DFT results

DFT-LDA gives CsRbPb2STe2 (Cm) (remark: doubtful: it includes the strain energy of another functional's geometry) a Cs₂Pb₂STe₂–Rb₂Pb₂STe₂ mixing energy (C2/m endmembers as reference) of 3.041 meV per atom.